Calculated properties

[transition-state theory on optB88-vdW//r2SCAN+rVV10] amorphous SiO2 with 4.1 OH per nm², reaction O-H* + MoCl5 → O-MoCl4* + HCl at a full inhibitor layer of acetic acid (bound by AcOH + OH* → C2H3O2* + H2O; 3.4 per nm²), less one molecule per cell,, 1.45 nm² cell, gas at 10 Pa (remark: not checked against measurements; one patch of a glass that a learned potential made; the slab has a lower form; with estimated vibrations): log10 of the net rate per site in s⁻¹, ignoring competing reactions (250 °C) = -0.5, log10 of the net rate per site in s⁻¹, ignoring competing reactions (400 °C) = -0.6, log10 of the net rate per site in s⁻¹, ignoring competing reactions (550 °C) = -0.6